Computed values

Substitutional Pt on the Fe site (Pt<sub>Fe</sub>) (next to 4 Al and 4 Fe) in D03-ordered triiron aluminide (dopant: Pt, 16.7%) was studied in r2SCAN, where its density of states within about 0.4 eV of the Fermi energy equals 0.627 states/eV per atom, its spin polarization ratio near the Fermi energy equals -44.16 %, its total magnetic moment per cell equals 12.45 Bohr magnetons and its largest atomic spin magnetic moment equals 2.816 Bohr magnetons.
Within LDA, a neutral vacant Zn site (Va<sub>Zn</sub>) (next to 12 Ni and 4 Zn) in trigonal Zn<sub>3</sub>Ni<sub>8</sub>Zr (No. 156) (36-atom host supercell, chemical potentials taken from the elemental phases) (remark: doubtful: it includes the strain energy of another functional's geometry) is found to have a defect formation enthalpy ΔH<sub>f</sub> of 2.1 eV.